Calculated properties

GGA-PBEsol gives the (010) surface of Ge4S2SeTe (P21/m) (7.8 Å film) an electron affinity of 4.2 eV.
HSE06+D3(BJ) gives a sheet of CaThI6 (C2/m) (3 layers) an electron affinity of 3.5 eV.